Calculated properties

At the r2SCAN meta-GGA level, the (100) surface of ZrNbNO3 in P21 (14.9 Å film) shows an ionization potential (IP) of 7.18 eV. At the HSE06 hybrid DFT level, the (110) face of ordered Hg$_{0.5}$Zn$_{0.5}$O in I-42d, tetragonal (thickness t = 5.3 Å) shows an ionization potential (IP) of 7.03 eV. At the HSE03 level, the (11-20) surface of GaAlAsSb in R3m (4.2 Å film) shows an ionization potential (IP) of 5.55 eV. At the WC level, a (110)-oriented slab of La$_{3}$CuO$_{6}$ (thickness: approx. 10 Å, indexing: ordered cell, substitution: S for outermost O) shows an ionization potential (IP) of 5.65 eV. At the HSE06 hybrid DFT level, N replacing O (NO) in a sheet of CdSn$_{2}$O$_{2}$Br$_{2}$ (16.7% N substitution) (remark: doubtful) shows an ionization potential (IP) of 6.12 eV. At the r²SCAN+rVV10 level, the (010) face of Ga$_{2}$NP in Cm, monoclinic (thickness t = 5.3 Å) shows an ionization potential (IP) of 5.53 eV. According to DFT (PBEsol), the (010) surface of RbBa2TaO5 in Immm (12.9 Å film) has an ionization potential (IP) of 4.72 eV. According to DFT (PBEsol), the (110) face of Mg$_{2}$Cr$_{2}$O$_{7}$ in C2/m, monoclinic (thickness t = 14.8 Å) has an ionization potential (IP) of 4.92 eV. At the r2SCAN meta-GGA level, the (001) face of LaTiO$_{3}$ in C2/m, monoclinic (thickness t = 11.7 Å) shows an ionization potential (IP) of 2.68 eV. At the HISS level, a 2D form of ordered MoSe$_{0.5}$Te$_{1.5}$ in Cm, monoclinic (2-layer) (remark: doubtful) shows an ionization potential (IP) of 5.60 eV. According to r2SCAN meta-GGA, the (010) face of HgSbTeI in Cm, monoclinic (thickness t = 6.4 Å) has an ionization potential (IP) of 5.21 eV. According to r2SCAN meta-GGA, the (100) face of stannite CuZn$_{2}$InS$_{4}$ in I-42m, tetragonal (thickness t = 10.8 Å) has an ionization potential (IP) of 5.24 eV. According to SCAN, Sr replacing Ca (SrCa) in a sheet of CaHI (25% Sr substitution) has an ionization potential (IP) of 6.82 eV. At the WC level, a sheet of AlB2N3 shows an ionization potential (IP) of 5.50 eV. According to r2SCAN meta-GGA, the (11-20) face of NaAg$_{2}$TlSe$_{2}$ in P-3m1, trigonal (thickness t = 11.1 Å) has an ionization potential (IP) of 4.75 eV. At the HSE06 hybrid DFT level, the (010) face of CuFe$_{2}$S$_{3}$ in Pnma, orthorhombic (thickness t = 4.8 Å) shows an ionization potential (IP) of 5.52 eV. At the HSE06+D3(BJ) level, a sheet of PtPd2Te3Se3 in R3 (1 layer) (remark: doubtful: this k-mesh is coarse for a metal) shows an ionization potential (IP) of 4.95 eV. At the r2SCAN meta-GGA level, the (100) face of SrTe$_{3}$ in P-42$_{1}$m, tetragonal (thickness t = 11.6 Å) shows an ionization potential (IP) of 5.39 eV. According to TM, the (11-20) face of In$_{2}$Al$_{2}$BAs$_{5}$ in R3m, rhombohedral (thickness t = 6.0 Å) has an ionization potential (IP) of 4.70 eV. At the r2SCAN meta-GGA level, the (010) face of Ga$_{3}$NPAs in Imm2, orthorhombic (thickness t = 3.7 Å) shows an ionization potential (IP) of 4.91 eV. According to DFT (PBEsol), the (010) surface of Ba2HfOS3 in Immm (10.0 Å film) has an ionization potential (IP) of 4.45 eV. According to HSE06 hybrid DFT, the (001) surface of CaBi2O4 in C2/m (6.1 Å film) has an ionization potential (IP) of 6.26 eV. At the HSE06 hybrid DFT level, the (001) face of perovskite GdMnO$_{3}$ (thickness t = 10.6 Å) (remark: not the ground state) shows an ionization potential (IP) of 4.48 eV. At the DFT (PBEsol) level, the (100) face of Cu$_{2}$InAlSe$_{4}$ in I-42m, tetragonal (thickness t = 11.3 Å) shows an ionization potential (IP) of 4.69 eV. At the DFT (PBEsol) level, the (110) face of c-BP (thickness t = 9.6 Å) shows an ionization potential (IP) of 5.57 eV. According to DFT (PBEsol), the (101) face of K$_{2}$MnCl$_{4}$Br$_{2}$ in I4/mmm, tetragonal (thickness t = 5.7 Å) has an ionization potential (IP) of 6.36 eV. According to DFT-LDA, the (100) surface of HgZn2Te3 in I-4m2 (8.8 Å film) has an ionization potential (IP) of 5.24 eV. According to DFT (PBEsol), the (100) surface of ZrPbO4 in I41md (10.4 Å film) has an ionization potential (IP) of 7.15 eV. At the HISS level, the (100) face of Mg$_{4}$NiO$_{5}$ in C2/m, monoclinic (thickness t = 8.6 Å) shows an ionization potential (IP) of 4.41 eV. At the r²SCAN+rVV10 level, the (11-20) surface of SrCaCu2P2 in P-3m1 (4.0 Å film) shows an ionization potential (IP) of 3.52 eV. At the rev-vdW-DF2 level, a 2D form of ordered Sb$_{2}$S$_{1.5}$Se$_{1.5}$ in Pmc2$_{1}$, orthorhombic (1 ML) (remark: doubtful) shows an ionization potential (IP) of 5.65 eV. At the HSE06 hybrid DFT level, the (010) face of M'-type YbTaO$_{4}$ (thickness t = 10.7 Å) (remark: 4f levels left out) shows an ionization potential (IP) of 8.85 eV.